(100)-oriented Mg$_6$RhAg surface [I4/mmm], 4.6 Å film
functional: r²SCAN+SOC
work function Φ: 3.62 eV